DFT results

EtSH adsorbed on bare anatase TiO2(101), coverage 0.86 per nm², intact by HSE06-D3//r2SCAN+rVV10 (remark: not checked against measurements) → adsorption energy (negative if bound) -1.11 eV
amorphous In-Ga-Zn-O (In:Ga:Zn = 4:1:1), In atom (bonded to 5 O at 2.08 to 2.24 Å), defect-free, quenched sample 1 by LAK on r2SCAN geometries (remark: such values missed their lab check, which had only other elements; a learned potential made the glass) → QCC C_Q for In-115 279 MHz
TiN [Fm-3m], B migration by the interstitial mechanism, at the highest saddle for diffusion in three dimensions, B next to 2 N by r²SCAN → closest B-N contact 1.40 angstrom, separation of the boron atom from the closest ideal B-neighboring nitrogen lattice site 1.50 angstrom, B jump distance 1.68 angstrom
gaseous WCl5(NCO) by PBE0-D3(BJ) → interatomic distance between the central tungsten atom and the chlorine atom of the ligand 2.284 angstrom, interatomic distance between the central tungsten atom and the nitrogen atom of the ligand 1.925 angstrom, q(W) of the central atom, IAO 1.43 e, central-atom W charge from Bader charge analysis 2.71 e